Compound	Symmetry	System	Method	Remark	Result
am-InGaZnO$_4$	-	Zn atom (with a share of the trapped electrons; neighbours O at 2.05, 2.16, 2.17 and 2.24 Å; nearest metal Ga at 2.58 Å; 1.93 Å from the defect) at an O vacancy (charge 0; the missing O was bonded to 2 Ga and 1 Zn; nearest metals Ga at 1.3 Å, Zn at 1.9 Å, Ga at 2.5 Å, Ga at 3.1 Å and Zn at 3.4 Å)	HSE06 on r2SCAN geometries	such values missed their lab check; a learned potential made the glass	C_Q (e²qQ/h) of ⁶⁷Zn -15.6 MHz; quadrupolar asymmetry parameter η$_Q$ 0.69
Si(OEt)4 adsorbed on Si(111), with one H on each top Si atom	-	adsorbed without dissociation, 0.87/nm²	r2SCAN+rVV10	not checked against measurements	adsorption energy, defined as E(adsorbate/surface) − E(surface) − E(free adsorbate) -0.55 eV
monoclinic (P21/c) HfO2 with Sr on 3.12% of the cation sites and compensating vacancies on 1.56% of the O sites	-	clamped to the polar phase's (001) plane at +3% biaxial strain, in its own lowest orientation, one quasi-random Hf31SrO63 cell	DFT-r2SCAN	not checked against measurements	smallest pseudocubic lattice constant 5.104 Å; intermediate pseudocubic lattice constant 5.186 Å; longest cell edge in the pseudocubic setting 5.417 Å
TiBr$_4$ on the bare rhodium (111) surface	-	adsorbed without dissociation, 1.01/nm²	rev-vdW-DF2	the same calculation in r2SCAN+rVV10 missed its lab check; partly dissociated, with a bond stretched by over 18%	adsorption energy, defined as E(adsorbate/surface) − E(surface) − E(free adsorbate) -3.29 eV
gas-phase ion-pair formation e⁻ + As(OMe) → As⁻ + OCH3⁺ (rearranged) + e⁻	-	-	ωB97M-V//ωB97X-D3(BJ)	not checked against measurements	0 K thermochemical limit for the reaction 9.06 eV
isolated system of one neutral hafnium atom and one neutral tantalum atom	-	energies in the center-of-mass system, collision at zero impact parameter, lowest state found	scalar-relativistic r2SCAN	not checked against measurements	turning-point distance for a collision energy of 300 eV 0.969 Å; turning-point distance for a collision energy of 1000 eV 0.749 Å; turning-point distance for a collision energy of 3000 eV 0.572 Å
amorphous 2:1:2 indium-gallium-zinc oxide	-	Zn atom (neighbours O at 1.93, 1.94 and 2.11 Å; nearest metal In at 3.00 Å; 1.89 Å from the defect) at an O vacancy (charge +1; the missing O was bonded to 2 In, 1 Ga and 1 Zn; nearest metals Ga at 1.8 Å, Zn at 1.9 Å, In at 2.7 Å, In at 2.7 Å and Zn at 3.3 Å)	LAK on r2SCAN geometries	a learned potential made the glass; this form is never the stable one in HSE06	N$_s$↑ − N$_s$↓ in the atom's PAW sphere 0.048 electrons; p-orbital spin population in the atom's PAW sphere 0.046 electrons; d-orbital spin population in the atom's PAW sphere 0.004 electrons
clean molybdenum (110) surface	-	reaction Ru(tmm)(CO)3 → C7H5O3Ru* + H* (by C-H scission; Ru(tmm)(CO)3 = tricarbonyl(trimethylenemethane)ruthenium) at a full inhibitor layer of butanal (bound by butanal → C4H7O* + ½ H2; 5.9 per nm²), less one molecule per cell,, slab cell with a surface area of 1.54 nm²	r2SCAN+rVV10	not checked against measurements; an unconfirmed saddle; the inhibitors move aside, over an unknown barrier	E$_{TS}$ − E(separated reactants) 1.80 eV; activation barrier from the adsorbed state 2.18 eV; shift of the transition-state energy by the inhibitor, inhibited less uninhibited surface, each at its best site 6.99 eV
wurtzite AlN with Mg and Zr substituting for 12.5% and 12.5% of all cations, respectively, and successively filling neighboring (0001) planes	-	variable-cell relaxation to zero stress, Al$_{36}$Mg$_6$Zr$_6$N$_{48}$ supercell	DFT-r2SCAN	not checked against measurements	unit-cell parameter a 3.184 Å; unit-cell edge c 5.145 Å
3C-silicon carbide	-	C-on-Si antisite defect, 3C polytype, charge 0, Td symmetry, local vibrational mode: the 2nd highest of 2, 3-fold degenerate, in a phonon gap	DFT-r2SCAN	its lab check passed, but had no case like this	harmonic vibrational wavenumber 685 cm-1; harmonic vibrational wavenumber after ¹²C → ¹³C isotopic substitution of the defect's C 681 cm-1
tetragonal tungsten disilicide	#139	platinum impurity atoms dissolved, rich conditions defined by equilibrium with the elemental solids or by vacancy formation energies falling to zero, other intermetallic or compound phases disregarded	DFT-r2SCAN	this method missed its lab check; may not be converged with the cell's size; this route is in doubt	equilibrium activation energy Q for diffusion via W vacancies in the W-rich limit, measured from its lowest-energy site 10.15 eV; equilibrium activation energy Q for diffusion via Si vacancies in the W-rich limit, measured from its lowest-energy site 2.31 eV; equilibrium activation energy Q for diffusion via W vacancies in the Si-rich limit, measured from its lowest-energy site 8.66 eV; equilibrium activation energy Q for diffusion via Si vacancies in the Si-rich limit, measured from its lowest-energy site 3.62 eV
Mn at the Ru/TiN coincidence phase boundary, (0001) plane of Ru against the N-terminated (111) plane of TiN	-	substituting at the most open Ru lattice site, areal density one solute per 1.01 nm², 16:13 cell matching, rotation angle 13.9°, TiN in-plane strains of 0.3% and 0.3%	DFT-r2SCAN	not checked against measurements; an idealized interface, with no sites tried inside the TiN	ΔE$_{seg}$ (bulk Ru substitutional reference, negative = exothermic segregation) -0.12 eV
one palladium atom on an unsupported 1H-WSe$_2$ monolayer with a pair of selenium vacancies stacked directly above one another in the two faces	-	-	r2SCAN+rVV10	this method missed its lab check	E$_{sheet}$ + E$_{free}$ atom − E$_{sheet}$+atom at the most stable site 4.31 eV; transition-state energy relative to the isolated atom, for passage through the sheet -1.35 eV; energy at the most stable site relative to bulk Pd 0.13 eV; saddle-point energy for Pd permeation through the sheet, relative to bulk Pd 3.09 eV; ΔE at the most stable site, relative to an adatom on the defect-free sheet -2.05 eV; energy relative to an adatom on the pristine sheet at the transition state for passing through 0.91 eV
parallel bilayer of BN in Ab Ab stacking	-	biaxial strain ε = -2%, site order: bottom to top, uppercase = anion	HSE06-D3(BJ) on r2SCAN+rVV10 geometries	not checked against measurements; sensitive to the layer spacing, which this method didn't relax	energy relative to Ab Bc stacking 21.12 meV per unit cell
monoclinic HfO2	P21/c	vacancy of Hf, net spin 1 μB at charge -3 and 0 μB at charge -4	HISS	one charge is never the lowest (negative U); the host also self-traps holes; such barriers missed their lab check, and real ones can be far lower	Marcus-theory energy barrier to hole capture, initial charge -4 0.11 eV
Si-Si bond breaking in SiH$_2$(OH)-Si(SiH$_3$)$_2$GeH$_3$ (cluster model of SiGe, etchant: HF, solvent: water)	-	with 3 extra explicit water molecules and 1 M etchant, via an associative route	LC-ωPBE-D3(BJ)/SMD//B3LYP-D4	this method missed its lab check	reactant-complex free energy at 25 °C, referenced to the free reactants 21.6 kJ/mol; Gibbs activation energy ΔG‡ of TS1 measured from the separate reactants (2 H transfers with formation of the Si-F bond, 25 °C) 53.7 kJ/mol; ΔG(INT1, adduct) at 25 °C relative to separated reactants 52.8 kJ/mol; ΔG‡ of TS2 (Si–Si scission, 25 °C) measured from the separated reactants 78.6 kJ/mol; ΔG of the second intermediate vs. separated reactants (bond broken, new group bound to the center, 25 °C) 65.8 kJ/mol; ΔG$_{PC}$ relative to isolated reactants (T = 25 °C) -69.0 kJ/mol
gas-phase reaction SiF$_2$(NH$_2$)⁻ → SiF$_2$ + NH$_2$⁻	-	-	ωB97M-V//ωB97X-D3(BJ)	not checked against measurements	dissociation energy (T = 0 K) 3.53 eV
*CH$_3$CH(CH$_2$)NC(CH$_3$)NCH(CH$_3$)CH$_3$ → *CH$_3$CH(CH)NC(CH$_3$)NCH(CH$_3$)CH$_3$ + *H over Co(0001)	-	-	rev-vdW-DF2	-	breaking C-H bond distance at the TS 1.70 Å; magnitude of the TS imaginary frequency with the slab atoms held fixed 800 cm-1; net Bader charge of the adsorbate at the transition state -1.04 e; ΔE$_{ZPE}$‡ for the forward reaction -0.15 eV
aqueous conversion of [TiO(H2PO4)2(H2O)3] (distorted octahedral, singlet, ligand bound by 2 phosphoryl O, protonated at phosphoryl O ×4) to [Ti(HPO4)(H2PO4)(OH)(H2O)2] (octahedral, singlet, ligand bound by 3 phosphoryl O, protonated at phosphoryl O ×3)	-	balanced by liquid water; ligand, in any protonation state: phosphate	ωB97M-V/SMD//B3LYP-D4 with no outer waters	not checked against measurements	standard-state Gibbs free energy change (25 °C) 20.1 kJ/mol
amorphous indium gallium oxide (In:Ga = 1:2 in atomic ratio) with interstitial oxygen	-	E$_F$ = E$_c$, μ = ½E(O$_2$), O_a–O_b peroxo species when q = 0, r(O_a–Ga) = 1.91, 1.94 Å, r(O_b–Ga) = 1.99, 2.03 Å	DFT-r2SCAN	a learned potential made the glass; not checked against measurements, and a related check on crystals missed; one site in one model	defect formation energy, q = 0 0.88 eV; defect formation energy, q = -2 -0.82 eV
Cu(acac)2 adsorbed on Al-terminated θ-CuAl2(001) precovered with 2.7 C2H5 per nm²	-	1.83 nm² cell, acac: acetylacetonate	rev-vdW-DF2	the surface itself rearranges; a bond is so stretched that an adsorbate may be little more than its pieces; it may split as it lands	Bader net charge Q$_{ads}$ -3.46 e; change in work function due to adsorption -0.63 eV; harmonic ν$_{max}$ of the adsorbate 3100 cm-1
an isolated pair of neutral Mn and Pt atoms	-	lowest electronic state found, head-on collision, by centre-of-mass energy	scalar-relativistic MP2	not checked against measurements; lacks spin-orbit coupling, which matters here; less sure, as one determinant describes the pair poorly	turning-point distance for a collision energy of 1 eV 1.784 Å; turning-point distance for a collision energy of 3 eV 1.706 Å
the gas-phase reaction GeH3(vinyl) → GeH2 + C2H4	-	-	ωB97M(2)//PBE0-D3(BJ)	not checked against measurements	single-step enthalpy barrier at 298 K 244.3 kJ/mol
gas-phase dissociative ionization e⁻ + SiHEt3 → SiHEt2⁺ + C2H5 + 2 e⁻	-	-	PBE0-D3(BJ)//ωB97X-D3(BJ)	not checked against measurements	0 K thermochemical limit for the reaction 10.05 eV
tetragonal niobium trialuminide	#139	(100) surface, D022 structure, 15.3 Å slab, relaxed in the 1×1 cell, cut between atomic planes 1.92 Å apart, with Nb and Al outermost on both sides, for the Al atom 0.04 Å below the outermost atom	DFT-r2SCAN	-	out-of-plane displacement Δz from the bulk site (positive outward) -0.04 Å; displacement parallel to the surface from the ideal bulk site 0.00 Å; Bader charge 0.24 e; shortest aluminum-niobium distance 2.696 Å
0.25 ML O(fcc)/Ir(111)-(2×2)	-	Cl atom (bonded to Ti, and to Ir of the surface; one of 2 alike) of intact adsorbed TiCl4, 0.98 nm⁻² coverage	RPBE ΔSCF on r2SCAN+rVV10 geometries	its lab check passed, but had no case like this	binding energy of the Cl 2p3/2 photoemission line (zero at the Fermi level, calibrated using one measured line) 198.14 eV
cubic aluminum	#225	glide on (111) with slip vector 1/2[1$\bar{1}$0]	LDA on r2SCAN geometries	not checked against measurements	unstable stacking fault energy γ$_{usf}$ with in-plane relaxation also allowed 171 mJ/m²
gaseous AlCl3(C2H4)	-	name: trichloro(ethylene)aluminium	ωB97M-V//ωB97X-D3(BJ)	-	contribution of chlorine 3p atomic orbitals to the molecular orbital that loses an electron on vertical ionization 100 %; √⟨r²⟩ of the orbital emptied upon vertical ionization 2.3 Å
reactant complex (RC) for the ligand-exchange reaction WCl$_6$ + AlH$_3$ → WHCl$_5$ + AlH$_2$Cl in the gas phase	-	multiplicity = 1	ωB97X-D3(BJ)	-	r_Al–Cl (bond formed during the reaction) 2.48 Å; Al–Cl Mayer BO (bond made in the reaction) 0.36
β-Si$_3$N$_4$(0001) surface with 6.0 NH$_2$ and 6.0 NH groups per nm²	-	Si atom (in ClHSi; bonded to H and Cl, and to N of the surface) of the adsorbed product of the step N-SiH2Cl* + H → N-SiHCl* + H2 (earlier: SiH2Cl2 binds at N-H and loses Cl as HCl), 0.67 nm⁻² coverage	HSE06 ΔSCF on r2SCAN+rVV10 geometries	its lab check passed, but had no case like this; the product may have lower forms; less sure, as electrons probably drifted into a level that the hole pulls down	Si 2p3/2 BE (vs. E$_{vac}$ of the adsorbate-free surface, one-point calibration to experiment) 105.69 eV; ΔE$_B$(Si 2p3/2) relative to the substrate line 1.01 eV
zincblende gallium arsenide	-	B atom occupying an As lattice site, net charge -2 per defect, number density 1 x 10^20/cm^3, scattering by free charge carriers excluded	r2SCAN + T-matrix and Boltzmann transport	this method missed its lab check on dopants that give free carriers; the defect's scattering is probably a little low	mean phonon-defect scattering rate τ⁻¹ at a frequency of 0.5 THz 0.013 ns⁻¹; mean phonon-defect scattering rate τ⁻¹ at a frequency of 1 THz 0.22 ns⁻¹; mean phonon-defect scattering rate τ⁻¹ at a frequency of 1.5 THz 1.4 ns⁻¹; mean phonon-defect scattering rate τ⁻¹ at a frequency of 2 THz 10 ns⁻¹; mean phonon-defect scattering rate τ⁻¹ at a frequency of 3 THz 63 ns⁻¹; mean phonon-defect scattering rate τ⁻¹ at a frequency of 4 THz 26 ns⁻¹
gaseous GeMe(NH2)	-	name: amido(methyl)germanium	ωB97M-V//ωB97X-D3(BJ)	not checked against measurements	IP_vert 8.54 eV; first adiabatic ionization energy 8.16 eV